We ran r2SCAN on Ra3Bi2MgO9 (#164) and found that its imaginary part of the interband dielectric function at 0.5 eV is 2.4, its imaginary part of the interband dielectric function at 0.75 eV is 2.2, its imaginary part of the interband dielectric function at 1 eV is 2.1, its imaginary part of the interband dielectric function at 1.25 eV is 2.0, its imaginary part of the interband dielectric function at 1.5 eV is 2.0 and its imaginary part of the interband dielectric function at 2 eV is 1.7.